DFT results

[HSE06] trigonal RuSeF in P3m1, No. 156, at the lattice parameters of RuSF: maximum site-projected spin moment = 0.893 μ_B
[PBEsol] Ca2HfZrN4 in P2/m: K0 = 178 GPa